| Crystal | System | Theory | Remark | Result |
|---|---|---|---|---|
| SiO2 on Si3N4 | added Cl atom (bonded to 1 Si at 2.02 Å; 1.0 Å into the amorphous SiO2 from the interface) at a Si dangling bond (backed by two N and one O) with added Cl (charge 0; 0.1 Å into the amorphous SiO2 from the interface) in a stack | r2SCAN ΔSCF on HSE06 geometries | atoms' shifts narrowly missed their lab check; one small model of the interface | EB(Cl 2p3/2) with respect to the VBM of a-Si3N4, calibrated with a single experimental peak 198.44 eV |
| bare monoclinic-phase HfO2 (-111) substrate | Cl atom (bonded to B) of intact adsorbed BCl3, at a coverage of 0.76/nm² | HSE06 ΔSCF on r2SCAN+rVV10 geometries | its lab check passed, but had no case like this | Cl 2p3/2 BE (vs. E_vac of the adsorbate-free surface, one-point calibration to experiment) 204.30 eV |
| bare RuAl(110) surface | Cl atom (bonded to W, and to Al and 2 Ru of the surface) of intact adsorbed WCl6, at a coverage of 1.00/nm² | r2SCAN ΔSCF on r2SCAN+rVV10 geometries | its lab check passed, but had no case like this; at best metastable, as a reacted form is lower | Fermi-referenced Cl 2p3/2 XPS binding energy calibrated to a single measured peak 199.41 eV |
| half-monolayer (2×1) phase of O in triply coordinated sites on Mo(110) | Cl atom (in Cl3Hf; bonded to Hf, and to 2 Mo of the surface) of reacted HfCl4 (split into Cl3Hf (on Mo and O) and Cl (on Mo)), at a coverage of 0.89/nm² | r2SCAN ΔSCF on r2SCAN+rVV10 geometries | its lab check passed, but had no case like this; other products may be lower | Fermi-referenced Cl 2p3/2 XPS binding energy calibrated to a single measured peak 199.00 eV |
| amorphous Al2O3 with 7.2 OH per nm² | Cl atom (bonded to Sn; Cl-Sn 2.39 Å; one of 2 alike) of intact adsorbed SnCl4, coverage 0.90 per nm² | r2SCAN ΔSCF on r2SCAN+rVV10 geometries | its lab check passed, but had no case like this; one small patch, and a learned potential made the glass; the surface is metastable, as it has a lower form | Cl 2p3/2 BE (vs. E_vac of the adsorbate-free surface, one-point calibration to experiment) 203.88 eV |
| Ru(0001), with a quarter layer of O in hcp hollows (2×2) | Cl atom (in Cl4Si2; bonded to Si, and to Ru of the surface; Cl-Si 2.13 Å, Cl-surface Ru 2.55 Å) of reacted Si2Cl6 (split into Cl4Si2 (on O and Ru) and 2 × Cl (on Ru)), coverage 0.99 per nm² | r2SCAN ΔSCF on r2SCAN+rVV10 geometries | its lab check passed, but had no case like this; other products may be lower | Fermi-referenced Cl 2p3/2 XPS binding energy calibrated to a single measured peak 199.51 eV |
| bare Si(100) slab with p(2×2) dimer buckling | Cl atom (bonded to Ta; Cl-Ta 2.30 Å) of intact adsorbed TaCl5, at a coverage of 0.85/nm² | PBEsol ΔSCF on r2SCAN+rVV10 geometries | its lab check passed, but had no case like this; partly dissociated, with a bond stretched by over 18%; at best metastable, as a reacted form is lower; less sure, as electrons probably drifted into a level that the hole pulls down; a charge-transfer final state, so the main line may lie higher | Cl 2p3/2 BE (vs. E_vac of the adsorbate-free surface, one-point calibration to experiment) 204.12 eV |
| bare InP(110) surface | Cl atom (in Cl3Hf; bonded to Hf; Cl-Hf 2.28 Å) of the adsorbed product of the step HfCl4 → HfCl3* + Cl*, at a coverage of 0.68/nm² | PBEsol ΔSCF on r2SCAN+rVV10 geometries | its lab check passed, but had no case like this; the product may have lower forms | Cl 2p3/2 BE (vs. E_vac of the adsorbate-free surface, one-point calibration to experiment) 204.65 eV |
| bare Ge(100) slab with p(2×2) dimer buckling | Cl atom (bonded to Ge of the surface) of reacted ClF3 (split into Cl (on Ge) and 3 × F (on Ge)), at a coverage of 0.78/nm² | PBEsol ΔSCF on r2SCAN+rVV10 geometries | other products may be lower | Cl 2p3/2 BE (vs. E_vac of the adsorbate-free surface, one-point calibration to experiment) 203.04 eV |
| a-InGaZnO4 functionalized with OH at 6.9 groups/nm² | Cl atom (in ClMoO2; bonded to Mo) of reacted MoO2Cl2 (split into ClMoO2 (on O) and Cl (on Ga)), at a coverage of 0.86/nm² | HSE06 ΔSCF on r2SCAN+rVV10 geometries | its lab check passed, but had no case like this; one small patch, and a learned potential made the glass; the surface is metastable, as it has a lower form; other products may be lower | Cl 2p3/2 BE (vs. E_vac of the adsorbate-free surface, one-point calibration to experiment) 204.62 eV |
| Cu(111) (clean surface) | Cl atom (bonded to 3 Cu of the surface) of reacted ZnCl2 (split into ClZn (on Cu) and Cl (on Cu)), at a coverage of 1.14/nm² | r2SCAN ΔSCF on r2SCAN+rVV10 geometries | its lab check passed, but had no case like this; other products may be lower | Fermi-referenced Cl 2p3/2 XPS binding energy calibrated to a single measured peak 198.28 eV |
| (101) surface of α-cristobalite SiO2 with a single-silanol density of 4.9 nm⁻² | Cl atom (in Cl2OV; bonded to V; one of 2 alike) of the adsorbed product of the step O-H* + VOCl3 → O-VOCl2* + HCl, at a coverage of 0.61/nm² | r2SCAN ΔSCF on r2SCAN+rVV10 geometries | its lab check passed, but had no case like this; the product may have lower forms | Cl 2p3/2 BE (vs. E_vac of the adsorbate-free surface, one-point calibration to experiment) 205.55 eV |